compound & symmetry & method & result \\
\hline
Cr1 Pt4 Rh4 & I4/mmm, #139 & DFT (r2SCAN) & sizes of spin moments (with spin-orbit coupling, Cr) 2.62 μB; sizes of spin moments (with spin-orbit coupling, Rh) 0.51 μB; sizes of spin moments (with spin-orbit coupling, Pt) 0.15 μB; net spin moment (with spin-orbit coupling) 0.21 μB per formula unit \\
Cu5 Y6 Zn1 & Cmmm, #65 & DFT (r2SCAN) & resistivity times mean free path along worst axis 16.1 ×10⁻¹⁶ Ω m² \\
C$_{16}$H$_{20}$CoO$_{10}$ & P-1, #2 & r²SCAN+rVV10 & magnetisation 0.088 T \\
Ca2 Mn1 O7 P1 & Cm, #8 & hybrid DFT (HSE06) & theoretical least direct gap 3.39 eV \\